DFT results

| formula | system | theory | d_min(F_ads···Rh_surf), nonbonded [Å] | largest change in B-F bond length on adsorption [Å] |
|---|---|---|---|---|
| BF3 on an otherwise clean Rh(111) surface | adsorbed as the whole molecule, 1.01 per square nanometre | r²SCAN+rVV10 | 3.02 | 0.006 |